Simulation summary

Al$_2$NP in R3m
functional: DFT-PBE
ΔH$_f$: -0.7 eV/atom

A15 V$_3$Al
functional: DFT (r2SCAN)
ΔH$_f$: -0.2 eV/atom

GaAlN2 in P3m1
functional: DFT (r2SCAN)
remark: doubtful: it includes the strain energy of another functional's geometry
ΔH$_f$: -1.1 eV/atom

ordered Mg$_{0.5}$Hg$_{0.5}$Se in R3m
functional: DFT (LDA)
ΔH$_f$: -0.7 eV/atom

Li$_2$P$_3$ in C2/m
functional: DFT-PBE
ΔH$_f$: -0.4 eV/atom

ordered MgS$_{0.5}$Se$_{0.5}$ in Cm
functional: DFT (LDA)
remark: doubtful: it includes the strain energy of another functional's geometry
ΔH$_f$: -1.4 eV/atom

Mg$_5$Hg$_3$S$_4$Se$_4$ in R3m
functional: PET-OMat-S (machine-learned potential)
ΔH$_f$: -0.9 eV/atom

In$_2$GaP$_2$Sb in Imm2
functional: PET-OMat-S (machine-learned potential)
ΔH$_f$: -0.2 eV/atom